First-principles data

- monocation [Sc(HPO4)(H2O)5]⁺ in water solution, pentagonal bipyramidal, singlet, ligand bound by 2 phosphoryl O, protonated at phosphoryl O; ligand, in any protonation state: phosphate: ωB97M-V/SMD//B3LYP-D4 with no outer waters Wiberg bond order from Sc to the ligand's phosphoryl O 0.48, lowest Wiberg bond order from Sc to water 0.31, highest Wiberg bond order from Sc to water 0.35